{"compound": "restructured form of amorphous InGaZnO₄ with OH", "system": "recoil ejection of OH from the surface, kick along the outward normal to the group OH as a whole, which has 2 O-Zn bonds to the surface and whose O lies 0.61 Å below the highest atom, 1.16 nm² cell at 0 K, one trajectory after a recoil of 5.342 eV", "method": "r2SCAN molecular dynamics", "remark": "a learned potential made the glass", "atomic-sphere magnetic moment of the OH group at t = 7.12 fs [Bohr magnetons]": 0.00, "atomic-sphere magnetic moment of the OH group at t = 15.27 fs [Bohr magnetons]": 0.00, "atomic-sphere magnetic moment of the OH group at t = 24.27 fs [Bohr magnetons]": 0.00, "atomic-sphere magnetic moment of the OH group at t = 37.77 fs [Bohr magnetons]": 0.46, "atomic-sphere magnetic moment of the OH group at t = 52.77 fs [Bohr magnetons]": 0.56, "atomic-sphere magnetic moment of the OH group at t = 72.27 fs [Bohr magnetons]": 0.60}
{"compound": "amorphous Si₂N₂O terminated with 1.7 NH₂, 3.4 OH and 3.4 NH per nm²", "system": "Br atom (no bond to the surface; accepting 3 H bonds from N, accepting an H bond from O) of reacted HBr (split into Br (with no bond to the surface) and H (on N)), coverage 0.85 per nm²", "method": "PBEsol ΔSCF on r2SCAN+rVV10 geometries", "remark": "not checked against measurements; one small patch, and a learned potential made the glass; the surface is metastable, as it has a lower form; other products may be lower", "Br 3d5/2 core-electron binding energy shift (ΔCEBE) relative to Br bound to H in an isolated HBr molecule [eV]": -4.87}
{"compound": "amorphous Ga-Zn oxide (Ga:Zn = 1:1)", "system": "O atom (bonded to 2 Ga and 1 Zn; 3.94 Å from the defect) at an O vacancy (charge +2; the missing O was bonded to 2 Ga and 2 Zn; nearest metals Ga at 2.2 Å, Zn at 2.4 Å, Zn at 2.5 Å, Ga at 2.6 Å and Ga at 3.2 Å)", "method": "HSE06 on r2SCAN geometries", "remark": "such values missed their lab check; a learned potential made the glass", "nuclear quadrupole coupling constant C_Q of ¹⁷O [MHz]": 5.37}
{"compound": "clean InAs(001)-β2(2×4)", "system": "reaction PH2C(CH3)3(g) → PHC(CH3)3* + H* (dissociative adsorption) at the two atoms of one dimer (bare As and bare As), the dimer is a top one, 2.96 nm² cell", "method": "HSE06-D3(BJ)//r2SCAN+rVV10", "remark": "not checked against measurements; the adsorbed state is at another site", "reactant adsorption energy (negative if bound) [eV]": -1.37}
{"compound": "amorphous-phase CaMgSi₂O₆", "system": "one triplet O2 molecule, at one cell's lowest site, centred 1.71 Å from the nearest atom of the undisturbed glass, closest contact O to Ca 2.46 Å", "method": "r2SCAN on r2SCAN+rVV10 geometries", "remark": "not checked against measurements; a learned potential made the glass; bonds of the glass change; the search can miss sites where the gas takes an electron or reacts", "E_sol (vs. free gas, < 0 if bound) [eV]": 0.64}
{"compound": "Ru(C6H6)(chd) adsorbed on Ru(10-15) precovered with 5.9 NH per nm²", "system": "1.69 nm² cell, chd: 1,3-cyclohexadiene", "method": "RPBE//rev-vdW-DF2", "remark": "the same calculation in rev-vdW-DF2 missed its lab check on clean surfaces; the layer rearranges into a higher form than its reference, and a lower one may exist; an adsorbate's ring lies on the surface, and has nearly left its metal; an adsorbed state may be short-lived; the search may have missed a lower arrangement of the layer", "adsorption energy relative to that on the clean surface (positive = destabilized) [eV]": 1.66}
{"compound": "otherwise H-saturated Ge(001)(2×1)", "system": "reaction PH2* + H* → PH* + H2(g) (elimination from an adsorbed fragment; the group's H leaves with the other site's H) at the two atoms of one dimer (Ge-PH2 and Ge-H), 2.56 nm² cell", "method": "rev-vdW-DF2//r2SCAN+rVV10", "remark": "not checked against measurements; its electronic state is in doubt", "activation barrier [eV]": 1.77, "Ea,overall incl. desorption (largest energy increase from any state to a later one) [eV]": 1.88}
{"compound": "monoclinic hafnium(IV) oxide", "system": "Ba substituting for Hf adjacent to an O vacancy (Ba_Hf–V_O), charge -1, spin 1/2, on the O site with 3 Hf at a mean 2.08 Å, about C1 symmetry, nucleus: Hf with 7 O at 2.03 to 2.26 Å, 3.5 Å from the atom with the most spin", "method": "HSE06", "Voronoi spin population of the atom [electrons]": 0.007, "d-projected spin magnetization within the atom's PAW sphere [electrons]": 0.005}
{"compound": "bare monoclinic ZrO2(-111)", "system": "surface Zr atom (bonded to 6 O and H; 1.1 Å below the adsorbate-free surface's top heavy atom) beside intact adsorbed SiH3(NiPr2), coverage 0.75 per nm²", "method": "HSE06 ΔSCF on r2SCAN+rVV10 geometries", "remark": "its lab check passed, but had no case like this; less sure for a transition metal in a compound", "binding energy offset of the zirconium 3d5/2 photoemission peak from the substrate's own peak [eV]": 0.03}
{"compound": "clean AlN(101̄0)", "system": "ordered monolayer of the carboxylic acid C12H24O3 (R-COOH → RCOO* + H*, R = 11-hydroxyundecyl, H* on a surface anion), 3.24 molecules per nm², 1 per cell", "method": "rev-vdW-DF2", "remark": "this kind of calculation missed its lab check; such tilts were far too large", "cant angle of the chains from the surface normal [deg]": 53}
{"compound": "amorphous In-Ga mixed oxide with a molar In-to-Ga ratio of 1:1", "system": "O atom (neighbours Ga at 1.82 Å (which has 4 O), Ga at 2.00 Å (4 O), In at 2.16 Å (6 O), In at 2.31 Å (6 O); 2.33 Å from the defect) at an O vacancy holding one H (charge +1; as H on metal; the missing O was bonded to 1 In and 2 Ga; nearest metals Ga at 1.9 Å, In at 2.2 Å, Ga at 2.4 Å, Ga at 2.9 Å and Ga at 3.5 Å)", "method": "LAK on r2SCAN geometries", "remark": "such values missed their lab check; a learned potential made the glass", "nuclear quadrupole coupling constant C_Q of ¹⁷O [MHz]": -3.37, "asymmetry parameter of the nuclear quadrupole interaction": 0.17}
{"compound": "β-gallium sesquioxide", "space_group": "#12", "system": "Ge substituting for Ga adjacent to Zn substituting for Ga (Ge_Ga–Zn_Ga), charge 0, on the Ga site with 4 O at 1.84 to 1.87 Å, atom: Ge with 4 O at 1.74 to 1.79 Å, part of the defect", "method": "r2SCAN ΔSCF", "remark": "such values missed their lab check", "Ge 2p XPS chemical shift vs. Ge on the Ga site (q = +1) [eV]": -0.52, "initial-state contribution to the Ge 2p core-level shift relative to substitutional Ge on the Ga site in charge state +1 [eV]": -0.52, "Ge 2p XPS shift due to final-state effects (referenced to germanium substituting for gallium in the +1 charge state) [eV]": 0.00}
{"compound": "bond-breaking step Ir(CH₂CHCH₂)(CO)₃* → Ir(CH₂CCH₂)(CO)₃* + hydrogen adatom on iridium (211) with a preadsorbed CH₂CHCH₂ density of 2.2 nm⁻²", "system": "1.82 nm² cell", "method": "harmonic transition-state theory on r2SCAN+rVV10//rev-vdW-DF2", "remark": "the same calculation in rev-vdW-DF2 missed its lab check on clean surfaces' barriers; may be too fast, as any rise to the separated fragments isn't counted", "decadic logarithm of the reactive sticking coefficient at 300 °C in the absence of blocking by the layer": 0.0}
{"compound": "cubic Y2O3", "space_group": "Ia-3", "system": "Ge on Y's site next to N on O's site, charge -1, spin 1/2, on the Y site with 6 O at a mean 2.28 Å, about C1 symmetry, nucleus: Y with 5 O at 2.24 to 2.35 Å and 1 N at 2.30 Å, 3.64 Å from the atom with the most spin", "method": "HSE06", "remark": "this charge is never the stable one; the isotropic part lacks core polarization", "⁸⁹Y isotropic hyperfine coupling constant [MHz]": -15.0, "⁸⁹Y dipolar hyperfine coupling constant T (A∥ = A_iso + 2T) [MHz]": -1.06}
{"compound": "α-cristobalite SiO2(101) with 4.9 single silanols per nm²", "system": "band of the C-C stretch of CH bonded to two C and Ru (the lower in wavenumber of 2 such; one mode per cell) at the reacting site before the step O-Ru(C5H5)* + H2O → O-Ru(OH)* + CpH (earlier: RuCp2 binds at O-H and loses Cp as CpH), 1.6 nm² cell", "method": "rev-vdW-DF2", "mean bond distance of the stretching bonds [Å]": 1.441}
{"compound": "SrTiO₃–BaZrO₃ perovskite superlattice with (111) orientation", "system": "1 and 1 cation planes in turn, stress-free, space group P1", "method": "PBEsol", "remark": "not checked against measurements; its symmetry isn't settled", "lowest optical phonon frequency ω(Γ) for the 40-atom cell with no LO-TO correction [cm⁻¹]": 21, "max. optical phonon freq. at Γ (40-atom cell, no NAC) [cm⁻¹]": 794}
{"compound": "zinc-blende SiGe", "space_group": "F-43m", "system": "Zn on Si's site, an ordered alloy, charge 0, spin 1, about C3v symmetry, nucleus: Ge with 3 Si at 2.37 to 2.40 Å and 1 Zn at 2.46 Å, with the most spin, mean of 3 alike", "method": "r2SCAN on HSE06 geometries", "remark": "probably depends on the cell's size; the isotropic part lacks core polarization", "a_iso(⁷³Ge) [MHz]": -9.85, "uniaxial part (A∥ − A_iso)/2 of the Ge-73 hyperfine tensor [MHz]": -3.75}
{"compound": "amorphous indium gallium zinc oxide with an atomic ratio of In:Ga:Zn = 3:1:1", "system": "14 Ga atoms, defect-free, quenched sample 7", "method": "LAK on r2SCAN geometries", "remark": "such values missed their lab check; a learned potential made the glass", "overall mean magnitude of the ⁷¹Ga NMR quadrupolar coupling C_Q [MHz]": 18.5, "magnitude of the ⁷¹Ga quadrupole coupling constant C_Q averaged over the 6 atoms with 4 O nearest neighbors [MHz]": 19.3, "magnitude of the ⁷¹Ga quadrupole coupling constant C_Q averaged over the 8 atoms with 5 O nearest neighbors [MHz]": 17.9}
{"compound": "aqueous NH₃-assisted hydrolysis intermediate for Si-Ge bond scission in the SiGe model cluster SiH₃-GeH₃", "system": "3 further explicit waters, etchant at 1 mol/L, direct path with no adduct; at this point: with the bond broken and a new group on the center", "method": "ωB97M-V/SMD//B3LYP-D4", "q_IAO(central Si) [e]": 1.02, "leaving Ge atom charge (IAO) [e]": -0.35, "Wiberg bond index of the newly formed Si–O bond": 0.73}
{"compound": "amorphous In-Ga mixed oxide with a molar In-to-Ga ratio of 1:2", "system": "O atom (bonded to 1 In and 2 Ga; 2.81 Å from the defect) at an O vacancy holding one H (charge -1; as H on metal; the missing O was bonded to 3 Ga; nearest metals Ga at 1.9 Å, Ga at 2.1 Å, Ga at 2.4 Å, Ga at 2.7 Å and Ga at 3.4 Å)", "method": "r2SCAN", "remark": "not checked against measurements; a learned potential made the glass; it may ionize in a larger cell; metals trap two of the electrons, and in HSE06 such forms are almost never as stable as charge +1; without the cell's charged background, about 0.2 eV higher per unit of positive charge; with the core hole its sign may differ", "initial-state ΔBE(O 1s) vs. the O mean in the defect-free film [eV]": 0.40, "initial-state contribution to the O 1s binding energy shift, referenced to the same atom with no defect present [eV]": 0.03}
{"compound": "gallium monoarsenide (GaAs)", "system": "Ta substituting for Ga (Ta_Ga), charge +2, no free-carrier scattering, 1e20 defects/cm³", "method": "HSE06 (partly with r2SCAN force constants) + T-matrix and Boltzmann transport", "remark": "the same calculation in r2SCAN missed its lab check on dopants that give free carriers; from a small supercell, whose images affect the defect strongly", "phonon thermal conductivity at 300 K with the defect's mass mismatch but unchanged force constants [W/m-K]": 28.8}
{"compound": "O/Mo(110) (2×1), 0.5 ML in threefold hollow sites", "system": "band of the antisymmetric Mo-N stretch of NH bonded to two Mo and N (mixed with the skeletal bend at NH bonded to two Mo and N; one mode per cell) at the reacting site after the step N2H4 → NHNH2* + H* (N2H4 dissociates at a bond to H), 1.1 nm² cell", "method": "PBEsol", "remark": "such values missed their lab check in r2SCAN+rVV10; the product may have lower forms", "harmonic vibrational frequency [cm⁻¹]": 440}
{"compound": "polar orthorhombic (Pca21) HfO2 with N on 3.12% of the anion sites and compensating vacancies on 1.56% of the O sites", "system": "(001) film at -2% biaxial strain, Hf32O61N2 cell", "method": "r2SCAN+rVV10", "remark": "not checked against measurements", "direction-averaged clamped-strain static permittivity": 19.5, "film k value (static, out-of-plane, fixed strain)": 20.9, "average high-frequency dielectric constant ε∞": 4.82, "εa at fixed strain (static, long axis)": 17.5, "static relative permittivity εr along the b axis at constant strain": 20.0, "ε33^S (static, polar axis c)": 20.9}
{"compound": "m-HfO₂ (1̄11) slab in vacuum (P21/c, 6 cation layers)", "system": "bare, doped with 1 Be for Hf and 1 O vacancy per 44 Å² cell, dopants in the second cation layer", "method": "PBEsol on r2SCAN+rVV10 geometries", "remark": "the same calculation in r2SCAN+rVV10 missed its lab check; includes a move of the O vacancy to the surface", "segregation energy per Be atom from the film center, negative if favored [eV per Be]": -0.534}